Computed values

At the r²SCAN+rVV10 level, a Li interstitial defect in CdBeTe₂ [#33] (remark: may include the filling of a band) shows a binding energy of one added Li atom of -0.75 eV and a voltage for one added Li atom of -0.75 V.

At the r²SCAN level, a Li interstitial defect in NiPdSi₂ [#11] shows a binding energy of one added Li atom of -0.62 eV, a voltage for one added Li atom of -0.62 V, a volume that one added Li atom takes up of 11.1 Å³ and a change of the cell's net moment with one Li atom added of 0.00 μB.

At the r²SCAN level, a Li interstitial defect in Zr₅NbC₅ [#12] shows a binding energy of one added Li atom of -3.29 eV, a voltage for one added Li atom of -3.29 V, a volume that one added Li atom takes up of 7.7 Å³ and a change of the cell's net moment with one Li atom added of 0.00 μB.

At the r²SCAN level, a Li interstitial defect in VMo₂C₂ [#166] shows a binding energy of one added Li atom of -3.43 eV, a voltage for one added Li atom of -3.43 V, a volume that one added Li atom takes up of 9.7 Å³ and a change of the cell's net moment with one Li atom added of 0.00 μB.